Calculated properties

r2SCAN+rVV10 gives the band of the Hf-O stretch of OH bonded to Hf (the highest in wavenumber of 3 such; one mode per cell) at the reacting site after the step O-HfCl(OH)2* + H2O → O-Hf(OH)3* + HCl (earlier: HfCl4 binds at O-H and loses Cl as HCl, then H2O replaces the grafted group's Cl with OH, releasing HCl (twice)) on hydroxylated (101) face of α-cristobalite SiO2 with 4.9 OH nm⁻² present as single silanols (1.6 nm² cell) (remark: not checked against measurements; the product may have lower forms; less sure, as it couples to atoms that were held) an out-of-plane IR intensity per cell of 98 km/mol.

rev-vdW-DF2 predicts that the band of the rock of CH3 bonded to Si (2 modes per cell) at the reacting site after the step SiH3CH3(g) → SiH3* + CH3* (at the two atoms of one dimer (bare Si and bare Ge)) on otherwise H-passivated Si(001)-(2×1) surface (2.4 nm² cell) (remark: not checked against measurements; the product may have lower forms) has an out-of-plane IR intensity per cell of 0.2 km/mol.